{"compound": "ferroelectric orthorhombic hafnium oxide", "system": "Si(Hf) defect, charge +1, spin 1/2, about C1 symmetry, nucleus: Hf with 7 O at 2.04 to 2.32 Å, 3.54 Å from the atom with the most spin", "method": "DD-PBE0 on HSE06 geometries", "remark": "the electron may be partly the host's own; the isotropic part lacks core polarization", "isotropic component of the ¹⁷⁷Hf hyperfine tensor [MHz]": -5.20, "¹⁷⁷Hf dipolar HFC A_dip (A∥ = A_iso + 2A_dip) [MHz]": 0.16}
{"compound": "wurtzite AlN with Li on 4.17% of the cation sites and Hf on 8.33% of the cation sites", "system": "stress-free, one quasi-random Al42Hf4Li2N48 cell", "method": "r²SCAN+rVV10", "remark": "this method missed its lab check", "electromechanical coupling factor kt² [%]": 10.3}
{"compound": "a-SiO₂ with an OH site density of 4.1 sites/nm²", "system": "WCl5 adsorbed on a full inhibitor layer of (dimethylamino)trimethylsilane (bound by SiMe3(NMe2) + H* → SiC3H9* + C2H7N; 2.8 per nm²), 1.45 nm² cell", "method": "r²SCAN+rVV10", "remark": "not checked against measurements; one patch of a glass that a learned potential made; the slab has a lower form", "molecular adsorption energy (negative if bound) [eV]": -0.57}
{"compound": "the reaction CH3CH(C)OH* → CH3CHC* + OH* on Co(0001)", "method": "harmonic transition-state theory on rev-vdW-DF2", "remark": "this method missed its lab check on barriers", "log10(kf/s⁻¹) at 200 °C": 6.8, "log10(kf/s⁻¹) at 300 °C": 8.0, "log10(kf/s⁻¹) at 400 °C": 8.8, "lg(k_rev/s⁻¹) at 300 °C, site-normalised, unit coverages": 1.3}
{"compound": "Σ33 (225)/[1-10] symmetric tilt boundary of bcc-Mo", "method": "PBEsol", "remark": "not checked against measurements", "interfacial work of separation [J m-2]": 5.06}
{"compound": "scandium trialuminide", "space_group": "Pm-3m, no. 221", "system": "isolated 0.71 nm thick (111) slab, 3 atomic layers, with 3.5 Cl atoms/nm² adsorbed in an ordered layer on the top face", "method": "RPBE on rescaled r²SCAN geometries", "remark": "this method missed its lab check on elements' work functions", "work function Φ averaged over both faces [eV]": 4.25}
{"compound": "reaction Ru(cymene)* + O* → Ru* + cyclo[C(CH(CH3)2)CHCHC(CH3)(O)CHCH]* on Ru(10-15)", "system": "cymene: p-cymene", "method": "harmonic transition-state theory on RPBE//rev-vdW-DF2", "remark": "only an estimate, as no saddle converged", "log10 of the forward rate coefficient in s⁻¹ per surface site at 200 °C, for unit coverages of the reactants": -21.9, "log10 of the forward rate coefficient in s⁻¹ per surface site at 300 °C, for unit coverages of the reactants": -15.9, "log10 of the forward rate coefficient in s⁻¹ per surface site at 400 °C, for unit coverages of the reactants": -11.7, "lg(k_rev/s⁻¹) at 300 °C, site-normalised, unit coverages": -1.0}
{"compound": "boron–lutetium neutral-atom pair in isolation", "system": "lowest electronic state found, relative to the separate atoms", "method": "scalar-relativistic r²SCAN", "remark": "not checked against measurements", "interaction energy at a separation of 1 Å [eV]": 38.33, "interaction energy at a separation of 1.1 Å [eV]": 23.08, "interaction energy at a separation of 1.2 Å [eV]": 14.07, "interaction energy at a separation of 1.3 Å [eV]": 8.602, "interaction energy at a separation of 1.4 Å [eV]": 5.150, "interaction energy at a separation of 1.5 Å [eV]": 2.901}